a-SiCN:H with 39 at.% H (modeled as Si36N22C28H54), reaction Si-C + NH3 → Si-NH2 + H-C of one molecule with one Si-C bond, reactant state with the molecule at one bond selected as typical: 1.85 Å long, 1 N and 3 C on the attacked Si, 1 H and 3 Si on the outgoing C, whose other bonds lie at 104°, 111° and 116° to it by r2SCAN+rVV10 (remark: the glass is a bond-switching model) => interatomic distance from the attacked Si center to the leaving-group C 1.85 Å, distance from the molecule-derived N to the attacked Si site 5.65 Å, distance between the N of the molecule and the transferred H 1.02 Å, d(C_leaving–H_transferred) 5.91 Å